First-principles data

In₇MgSr₂ (No. 115), indium-site tin (SnIn) (site 2 of 5), 1/28 substitution by DFT-HSE06 → DOS within ~0.4 eV of E_F 0.252 states/eV per atom
Pt3AgCu2Al2 (Pmmm), neutral Al-on-Cu antisite, 32-atom cell by BEEF-vdW → DOS within ~0.4 eV of E_F 0.281 states/eV per atom
InZn₄Ag₃La₂ (No. 115), neutral antisite lanthanum on the zinc sublattice (LaZn) (site 1 of 3), 30-site supercell by optPBE-vdW → DOS within ~0.4 eV of E_F 0.691 states/eV per atom
Al (aluminum) (No. 139), substitutional ruthenium atom (RuAl), Ru doping level: 3.12% by TM → DOS within ~0.4 eV of E_F 0.382 states/eV per atom
TaWMoP3 (P-6m2), Ag substituting for Mo, 1 in 6 by DFT-PBEsol → DOS within ~0.4 eV of E_F 0.400 states/eV per atom
Ni₂TiSi₆ (No. 164) by DFT-HSE06 → DOS within ~0.4 eV of E_F 0.278 states/eV per atom
GaSc₃O (No. 221), oxygen-site fluorine (FO), 1/7 substitution by DFT-r2SCAN → DOS within ~0.4 eV of E_F 0.697 states/eV per atom
Pt2Zn3Sn2 (P63/mmc), As substituting for Sn, 1 in 12 by DFT (LDA) → DOS within ~0.4 eV of E_F 0.279 states/eV per atom